Calculated properties

r²SCAN predicts that a neutral missing silicon atom (v_Si) (site 1 of 4) in Ni₃PtTi₄Si₄ [Pm, #6] (24-atom host supercell) has a density of electronic states g(E) within roughly 0.4 eV on either side of the Fermi level of 0.618 states/eV per atom.

GGA-PBEsol gives Al₂CuRh [P4/mmm, #123] a density of electronic states g(E) within roughly 0.4 eV on either side of the Fermi level of 0.334 states/eV per atom.

DFT-LDA predicts that a neutral P-on-Se antisite in Mg4P2Se [P4/mmm] (28-atom cell) has a density of electronic states g(E) within roughly 0.4 eV on either side of the Fermi level of 0.483 states/eV per atom.

r2SCAN+D3(BJ) predicts that a neutral Zr-on-Ti antisite (site 1 of 2) in Zr2Ti3N5 [R-3m] (40-atom cell) has a density of electronic states g(E) within roughly 0.4 eV on either side of the Fermi level of 0.366 states/eV per atom.